According to r²SCAN-L, Ba2SrCaS4 (barium strontium calcium sulfide) in P2/m, #10 (remark: doubtful: it includes the strain energy of another functional's geometry) has a ΔE_f of -2.34 eV atom⁻¹.
At the HSE level, the (10-10) surface of RbNiBr3 in P63/mmc (6.3 Å film) (remark: not the ground state) shows a computed band gap of 3.43 eV.
According to r²SCAN, a Se dopant on a S site (SeS) in Sc6As3PS2 in P-1, #2 (1/6 substitution) has a unit-cell edge length a of 3.804 Å, a lattice constant b of 7.605 Å, a lattice parameter c of 8.505 Å, an average of the 6 shortest interatomic distances from the doping site of 2.749 Å and a relative change in volume per atom of 0.781 %.
At the rev-vdW-DF2 level, lanthanum polonide (LaPo) in Fm-3m, #225 shows a mean atomic volume of 36.6 A^3/atom.